Simulation summary

1. cubic NaBr(110)/cubic KMnF3(110) stack, lattice match 2: r2SCAN+rVV10 work of separation 0.744 J m⁻², smallest cross-interface atomic separation 2.07 Å, interface dipole barrier -1.28 eV
2. Ir(001) on ZrO2(210) (polar orthorhombic hafnia structure): r2SCAN+rVV10 (remark: this method failed a lab check: a work of adhesion's change between two substrates) work of separation 1.81 J m⁻², adhesion work (no more than twice the surface energy of the metal) 1.81 J m⁻², Young–Dupré contact angle 119 deg